K2Cu5Te5 (Cmcm) (r2SCAN structure, axes a < b < c) was studied in r2SCAN+SOC (remark: without dispersion, so weakly bound layers or chains may lie too far apart), where its ballistic conductance per area (across the (111) plane) equals 0.262 ×10¹⁵ S/m².
*IrCl(CO)3 → *Ir(CO)3 + *Cl over Ir(111) was studied in harmonic transition-state theory on RPBE//rev-vdW-DF2 (remark: it probably has a faster way to split), where its log10 of the forward rate constant in s⁻¹ (200 °C) equals 11.5, its log10 of the forward rate constant in s⁻¹ (300 °C) equals 11.7, its log10 of the forward rate constant in s⁻¹ (400 °C) equals 11.8, its log10 of the backward rate constant in s⁻¹ (300 °C, per site at unit coverages) equals 8.1 and its log10 of the reaction probability per collision from the gas (300 °C) equals 0.0.
the reactant complex (RC) for the insertion reaction TaI5 + SiF2 → Ta(SiF2I)I4 in the gas phase (singlet) was studied in ωB97X-D3(BJ), where its Ta-I distance (bond that the reaction breaks) equals 2.81 Å, its Ta-I Mayer bond order (bond that the reaction breaks) equals 0.77, its Ta-Si distance (bond that the reaction forms) equals 3.45 Å, its Ta-Si Mayer bond order (bond that the reaction forms) equals 0.03, its Si-I distance (bond that the reaction forms) equals 2.81 Å and its Si-I Mayer bond order (bond that the reaction forms) equals 0.53.
Within r2SCAN, an O atom (bonded to 3 In and 1 Zn; 2.94 Å from the defect) at an O vacancy holding two H (charge 0; as two H on metals; the missing O was bonded to 3 In and 1 Zn; nearest metals Zn at 1.9 Å, In at 2.2 Å, In at 2.2 Å, In at 2.3 Å and Ga at 3.1 Å) in amorphous InGaZnO4 (cooled at 3 K/ps) (remark: not checked against measurements; a learned potential made the glass; with the core hole its sign may differ) is found to have an initial-state O 1s binding-energy shift (relative to its element's mean in the defect-free film) of 0.38 eV and an initial-state O 1s binding-energy shift (relative to the same atom without the defect) of 0.10 eV.
The reaction O-H* + WF6 → O-WF5* + HF (first ligand exchange) on Ge(100)-(2×1) with each dimer carrying OH on one atom and H on the other, OH always on the same side of the row (1.28 nm² cell) was studied in HSE06-D3(BJ)//r2SCAN+rVV10 with a ωB97M-V cluster correction (remark: r2SCAN+rVV10 missed its lab check on barriers), where its activation barrier (from the adsorbed state) equals 0.91 eV, its transition-state energy (relative to the separated reactants) equals -0.02 eV, its reverse barrier (from the adsorbed products) equals 1.36 eV and its overall barrier (largest rise from any state to a later one, desorption included) equals 0.91 eV.
Within optB88-vdW//rev-vdW-DF2, CHCCCHCHC adsorbed on the Al/Ir termination of IrAl(110) (remark: the same calculation in rev-vdW-DF2 missed its lab check) is found to have a formation energy (against CH4(g) and H2(g)) of 8.08 eV.
P at the coincidence interface of Ru(0001) with β-Si3N4(0001) (one solute atom per 1.58 nm², matched at 25:3 surface cells, rotated by 30°, Si3N4 strained by 2.6% and 2.6%) was studied in r2SCAN (remark: not checked against measurements; an idealized interface, with no sites tried inside the Si3N4), where its free-surface segregation energy from a substitutional site in bulk Ru (negative if bound) (solute on the Ru fracture surface) equals -2.60 eV.
Within r2SCAN+rVV10, the reaction Si-C + HF → Si-F + H-C of one molecule with one Si-C bond in amorphous SiOCN containing 11 atomic percent hydrogen (modeled as Si40O40N18C10H14) (at one 1.88 Å bond picked as typical, with the attacked Si bonded to 2 O, 1 N and 1 C, and the leaving C to 2 H and 2 Si at angles of 106°, 106° and 129° to the bond, at the transition state) (remark: the glass is a bond-switching model) is found to have an imaginary wavenumber with the rest of the glass held still of 613 cm-1, a distance from the attacked Si to the leaving C of 2.15 Å, a distance from the attacked Si to the molecule's F of 2.05 Å, a distance from the molecule's F to the transferred H of 1.24 Å and a distance from the leaving C to the transferred H of 1.27 Å.
H on P's site in In4AsP3 (P-43m) (an ordered alloy, with the pure elements as reservoirs) was studied in r2SCAN+rVV10 with HSE06 band edges (remark: not checked against measurements), where its formation energy with Fermi level in mid gap equals 2.40 eV and its most stable charge with Fermi level in mid gap equals 0.00 e.
the reaction Ti(CH3CH(CH3)O)3* → Ti(CH3CH(CH3)O)2* + CH3CH(CH3)O* on Si-terminated C49-TiSi2(021) (axes a < c < b) was studied in harmonic transition-state theory on optB88-vdW//rev-vdW-DF2 (remark: the same calculation in rev-vdW-DF2 missed its lab check on barriers), where its log10 of the forward rate constant in s⁻¹ (200 °C) equals 8.0, its log10 of the forward rate constant in s⁻¹ (300 °C) equals 8.8 and its log10 of the forward rate constant in s⁻¹ (400 °C) equals 9.3.
Methylsilane adsorbed on Si(100)-(2×1):H with one H per dimer atom (1.18 nm² cell) was studied in r2SCAN+rVV10 (remark: not checked against measurements), where its molecular adsorption energy (negative if bound) equals -0.24 eV.
Within B2GP-PLYP-D3(BJ)//ωB97X-D3(BJ), the gas-phase EI fragmentation pathway ClOF + e⁻ → ClO + F⁺ + 2e⁻ (remark: not checked against measurements) is found to have a thermochemical threshold energy at 0 K of 18.89 eV.
wurtzite GaN with Zn on 12.5% of the cation sites and Si on 12.5% of the cation sites (stress-free, one quasi-random Ga36Zn6Si6N48 cell, lowest unconstrained path found for polarization reversal in 48 formula units) was studied in LDA (remark: not checked against measurements), where its switching barrier equals 104.7 meV per formula unit.
an interstitial O2 molecule in amorphous In-Ga-Zn oxide (In:Ga:Zn = 1:3:6) (mean over sites beside voids, Fermi level at the conduction band minimum, against O2 gas) was studied in HSE06 (relaxed in HSE06) (remark: a learned potential made the glass; not checked against measurements, and a related check on crystals missed; without dispersion), where its formation energy (charge 0) equals 0.82 eV, its formation energy (charge -1) equals 0.04 eV and its formation energy (charge -2) equals -0.68 eV.
Within r2SCAN, O on N's site in YAl3N4 (Cm) (an ordered alloy, on the 2a site with 2 Al + 2 Y neighbours at a mean 1.99 Å) is found to have a Bader charge of the O atom (defect charge +1) of -1.63 e.
Within ωB97M-V//PBE0-D3(BJ), the gas-phase reaction WCl4(NMe2)2 → WCl3(NMe2)2 + Cl (remark: unsure, as CCSD(T) disagrees) is found to have a bond dissociation enthalpy at 298 K of 225.8 kJ/mol, a Gibbs energy of reaction at 298 K and 1 bar of 185 kJ/mol, a Gibbs energy of reaction at 500 K and 1 bar of 156 kJ/mol and a Gibbs energy of reaction at 700 K and 1 bar of 127 kJ/mol.
Within B2GP-PLYP-D3(BJ)//ωB97X-D3(BJ), the gas-phase reaction e + PbF → Pb⁺ + F + 2e (remark: not checked against measurements) is found to have a thermochemical threshold energy at 0 K of 11.05 eV.
one Mg atom filling a single W vacancy 1.2 Å beneath the Si-terminated (112) facet of tetragonal-phase WSi2 (Mg relaxes off the site) was studied in BEEF-vdW on rescaled rev-vdW-DF2 geometries (remark: the same calculation in rev-vdW-DF2 missed its lab check on pure metals), where its substitution energy (Mg taken from solid Mg, W returned to solid W) equals 1.86 eV and its segregation energy (from the like site 5.1 Å deep, negative if this site is favored) equals -0.49 eV.
Within RPBE//rev-vdW-DF2, *CH3CCH → *CH3CC + *H over Mo(111) is found to have an activation barrier from the adsorbed reactant of 0.55 eV and an energy of the transition state relative to the gas-phase reactant of -1.48 eV.
Within r2SCAN+rVV10, lanthanum-doped Hf0.5Zr0.5O2 in the polar Pca2_1 phase, La on 6.25% of cation sites with compensating V_O on 1.56% of O sites ((111) film at +2% biaxial strain, one quasi-random Hf15Zr15La2O63 cell, single domain, axis 1 the long one and 3 along the polarization as counted from fluorite) (remark: not checked against measurements) is found to have an elastic constant C44 of 76 GPa, an elastic constant C55 of 61 GPa and an elastic constant C66 of 96 GPa.
dissociative electron ionisation of an isolated CF2BrI molecule into CF2Br⁺, atomic iodine and 2 outgoing electrons was studied in r2SCAN-D4//ωB97X-D3(BJ), where its thermochemical threshold energy at 0 K equals 10.36 eV.
Within PBEsol, the band of the symmetric C-H stretch of CH3 bonded to O (one mode per cell) at the reacting site after the step N-H* + Hf(MeCp)2Me(OMe) → N-Hf(MeCp)2(OMe)* + CH4 on (0001) surface of β-Si3N4 bearing 6.0 NH2 and 6.0 NH per square nanometer (1.5 nm² cell) (remark: such values missed their lab check in r2SCAN+rVV10; the product may have lower forms) is found to have a harmonic wavenumber of 2866 cm-1.
electron-impact ion-pair formation from gas-phase C3F3 giving CFCCF⁺ and F⁻ (parent molecule: trifluoropropargyl radical) was studied in ωB97M-V//ωB97X-D3(BJ) (remark: not checked against measurements), where its thermochemical threshold energy at 0 K equals 10.26 eV.
AlH3(N(CH3)3) on Al3Sc(111) terminated by both Al and Sc was studied in rev-vdW-DF2 (remark: some starts fell apart, so it may be short-lived), where its zero-point energy change on adsorption equals 0.03 eV, its net Bader charge on the adsorbate equals -0.37 e, its work function change on adsorption (one adsorbate per 1.16 nm²) equals -1.22 eV and its highest harmonic wavenumber of the adsorbate equals 3043 cm-1.